DFT results

Q: What does r2SCAN+U give for Ba₂PuNbO₆ [C2/m]?
A: The E_f is -3.3 eV per atom.

Q: What does r²SCAN give for PtRh2S4 [Fd-3m]?
A: The E_f is -0.5 eV per atom.

Q: What does r2SCAN+rVV10 give for CsSbCl6 [C2/c]?
A: The E_f is -1.4 eV per atom.

Q: What does r²SCAN give for La₃In₄Al₂ [C2/m]?
A: The E_f is -0.6 eV per atom.

Task: estimate the r²SCAN result for BaAu₅In₂ [Immm].
Answer: E_f -0.4 eV per atom

Q: What does r2SCAN+U+rVV10 give for Rb3Na3CrBr8 [C2/m]?
A: The E_f is -1.7 eV per atom.

Task: estimate the r²SCAN result for Fe₂Pd₃Ag [P4/mmm].
Answer: E_f -0.1 eV per atom

Task: estimate the r²SCAN result for Ti₂NiPt [Pmmn].
Answer: E_f -0.7 eV per atom

Task: estimate the r²SCAN result for Mn₂Ir₉Zn [P4/mmm].
Answer: E_f -0.1 eV per atom

Task: estimate the r²SCAN result for MgAg2Zn9 [P6/mmm].
Answer: E_f 0.0 eV per atom

Q: What does r²SCAN give for CsNi(CN)₂Cl [I4/mmm]?
A: The E_f is -0.5 eV per atom.

Q: What does r²SCAN give for HfNi₄Ga [F-43m]?
A: The E_f is -0.4 eV per atom.

Q: What does r²SCAN give for Na₃Cr₂ZrSe₆ [C2/m]?
A: The E_f is -1.2 eV per atom.

Q: What does r²SCAN give for CoAuZn₆ [P4/mmm]?
A: The E_f is -0.1 eV per atom.

Q: What does r2SCAN+U give for Gd₄U₂O₁₁ [C2]?
A: The E_f is -3.7 eV per atom.

Task: estimate the r²SCAN result for Li4Ba3P4 [Immm].
Answer: E_f -1.1 eV per atom

Q: What does r²SCAN give for NaCu₃F₈ [P-1]?
A: The E_f is -2.0 eV per atom.

Task: estimate the r2SCAN+U result for Cu7Mn11O24 [C2/m].
Answer: E_f -1.6 eV per atom

Q: What does r²SCAN give for Ba₂Cu₆GaSi [R-3m]?
A: The E_f is -0.2 eV per atom.

Task: estimate the r²SCAN result for LaMgCu [C2/m].
Answer: E_f -0.1 eV per atom

Task: estimate the r²SCAN result for BaCr2S3 [Cmcm].
Answer: E_f -1.3 eV per atom

Q: What does r²SCAN give for Y2AuAl8 [P4/mmm]?
A: The E_f is -0.4 eV per atom.

Task: estimate the r²SCAN result for Sr₂Au₄ZnAl₃ [P-4m2].
Answer: E_f -0.7 eV per atom

Q: What does r²SCAN give for Ti₅Ir₃ [P6₃/mcm]?
A: The E_f is -0.8 eV per atom.